DFT results

Ga2TeSe2 (Cc), (010) surface by DFT (r2SCAN) -> surface energy σ 0.33 J/m^2
CdSnGeAsP(0 1 0) surface (P1) by DFT (r2SCAN) -> surface energy σ 0.68 J/m^2